Simulation summary

compound  symmetry  theory  remark  alloy formation enthalpy from the Pnma parent compounds PdSn and PtSn [meV/atom]
Pd3PtSn4  Pm  LDA  doubtful: it includes the strain energy of another functional's geometry  -7.023